* trigonal In2 Ru1 Y6 (space group #157), Ge substituting for In, 1 in 6: HSE06 (remark: doubtful: the cells may differ in a second way, such as a distortion that only some of them made, so their differences needn't come from the stated change) density of states within about 0.4 eV of the Fermi level 0.770 states/eV per atom
* hexagonal Fe2 Ga9 La1 (space group #191), neutral Ga monovacancy (10-fold site), 24-atom cell: WC density of states within about 0.4 eV of the Fermi level 0.550 states/eV per atom
* orthorhombic Cr1 Nb5 (space group #65), Zr substituting for Nb (site 2 of 3), 10% Zr: PBEsol density of states within about 0.4 eV of the Fermi level 1.283 states/eV per atom
* tetragonal Cr1 Cu2 Pt9 (space group #123), neutral Cu monovacancy, 48-atom cell: PBEsol density of states within about 0.4 eV of the Fermi level 1.029 states/eV per atom, spin polarisation near the Fermi level 16.67 %, net spin moment of the cell 10.32 μB, largest spin moment on one atom 2.442 μB